## NiAl [#221], vacancy-mediated copper diffusion, replacing aluminum, with an aluminum-site vacancy as its partner
RPBE on r2SCAN geometries results
remark: not checked against measurements
solute–vacancy binding energy (positive = attractive): 0.10 eV